DFT results

## IrK4O4 [I4/m]
DFT (PBEsol) results
remark: doubtful: the gap is so narrow that the bands may be inverted
average electron effective mass: 4.18 m_0

## HgSbSe2S, nanosheet
GLLB-SC results
average electron effective mass: 0.27 m_0

## scandium tantalate (ScTaO4) [P21]
DFT (PBEsol) results
average electron effective mass: 1.94 m_0

## Sn3HfS4Se4 [Pm]
PBE+D3(BJ) results
average electron effective mass: 0.49 m_0

## ordered Si0.25Ge0.75O2 [P3]
r²SCAN+rVV10 results
average electron effective mass: 0.51 m_0

## InAlO3 [C2/m]
DFT (PBE) results
average electron effective mass: 0.29 m_0

## germanane (germanium monohydride) [P-3m1], nanosheet, 2 layers
MS2 results
average electron effective mass: 0.07 m_0

## WMoTa2O11 [R3m]
DFT (LDA) results
average electron effective mass: 0.68 m_0

## Cd2HfSnO6 [R3]
DFT (PBEsol) results
average electron effective mass: 0.26 m_0

## WSSe [R3m]
DFT (PBEsol) results
average electron effective mass: 0.47 m_0

## ordered Ga0.25Al0.75P0.25Sb0.75 [Amm2]
PBE+D4 results
remark: doubtful: the gap is so narrow that the bands may be inverted
average electron effective mass: 0.18 m_0

## ordered WSe1.5Te0.5 [Pmn21], nanosheet, 1 layer
rev-vdW-DF2 results
remark: doubtful
average electron effective mass: 0.49 m_0

## NbBiNaKO6 [F-43m]
DFT (r2SCAN) results
average electron effective mass: 0.26 m_0

## ordered Sn0.5Ge0.5S0.5Se0.5 [Pm], nanosheet, 4 layers
DFT (LDA) results
remark: doubtful
average electron effective mass: 0.31 m_0

## ordered In0.5Ga0.5Se [R3m], nanosheet, 1 layer
DFT (LDA) results
average electron effective mass: 0.15 m_0

## ordered Na2Si0.5Ge0.5S2O [Cm]
DFT (r2SCAN) results
average electron effective mass: 0.46 m_0

## ordered Cd0.75Hg0.25Te0.5S0.5 [Cm]
LAK results
average electron effective mass: 0.09 m_0

## Ga2TeSe [Cm]
DFT (LDA) results
average electron effective mass: 0.17 m_0

## ordered Sr0.5Ca0.5Br1.5Cl0.5 [R3m]
rev-vdW-DF2 results
average electron effective mass: 0.31 m_0

## ordered YIn0.5Ga1.5N3 [P31m]
rev-vdW-DF2 results
average electron effective mass: 0.16 m_0

## ordered GeS0.75Se1.25 [C2]
DFT (PBE) results
average electron effective mass: 1.69 m_0

## AgNaCs2F6 [I4/mmm]
AM05 results
average electron effective mass: 3.34 m_0

## 4H-cadmium iodide
r²SCAN+D3(BJ) results
average electron effective mass: 0.47 m_0

## Al2In4B2SbAs7 [Amm2]
DFT (r2SCAN) results
average electron effective mass: 0.07 m_0